Computed values

[r²SCAN] Sc3Se2SF3 (R32): calculated bandgap = 1.40 eV
[r²SCAN] Al3FeZrY (R3m): density = 4.816 g/cm³, mean nearest-neighbor separation = 2.799 Å, a = 5.413 Å, c = 12.92 Å, Y-site bond length averaged over the 16 nearest neighbours = 3.183 Å
[PET-MAD-S 1.6 (machine-learned potential)] Hg3CdSeTe3 (R3m): cell volume per atom = 33.9 A^3/atom
[r²SCAN] kesterite-type ZnCu2GeTe4, -1.5% (001) biaxial strain: a = 5.932 Å, c = 12.19 Å, density = 6.005 g/cm³, mean nearest-neighbor separation = 2.569 Å, min. Te–1NN distance = 2.545 Å, longest Te–X distance (X = first-shell neighbor) = 2.636 Å [lab value: unstrained ZnCu2GeTe4 (stannite, I-42m): density 6.067 g/cm³ (300 K, X-ray)]